Simulation summary

monoclinic CsRb$_2$AuC$_4$N$_4$ (space group Cc)
functional: DFT-r2SCAN
average distance d$_{avg}$ from Cs to the 10 nearest atoms: 3.391 angstrom
average distance d$_{avg}$ from Rb to the 10 nearest atoms: 3.254 angstrom